Calculated properties

According to DFT-PBEsol, the Sn2Cr (0001) surface (P6_222) (thickness t = 7.4 Å) has a magnetic moment of 1.07 μB per atom. According to DFT-r2SCAN, ordered HfGe0.5Si0.5O4 (I-4m2) has a calculated largest eigenvalue gap in the neighborhood of the Fermi level of 5.687 eV and a calculated highest occupied to lowest unoccupied eigenvalue gap of 5.687 eV.